First-principles data

Dy₃CoGaS₇ in P6₃ was studied in r2SCAN meta-GGA, where its mass density equals 5.72 g/cm^3 and its formation energy ΔE_cp relative to the most competing phases equals 28 meV atom⁻¹.
LiCrVO₃ in C2/m was studied in r²SCAN+U, where its mass density equals 4.81 g/cm^3.
α-silicon nitride in P31c was studied in r2SCAN meta-GGA, where its mass density equals 3.19 g/cm^3, its formation energy ΔE_cp relative to the most competing phases equals -497 meV atom⁻¹ and its cohesion energy equals 6.02 eV per atom. As measured, it has a density of 3.19 g/cm³ (α) and a cohesive energy of 5.9124 eV per atom (α).
Se in Pm-3m was studied in r²SCAN+D3, where its mass density equals 5.98 g/cm^3, its formation energy ΔE_cp relative to the most competing phases equals 220 meV atom⁻¹ and its N(E_F) equals 0.48 per eV per atom. In experiments on Se (hexagonal-rhombohedral, gray, P3121), the density is 4.8 g/cm³.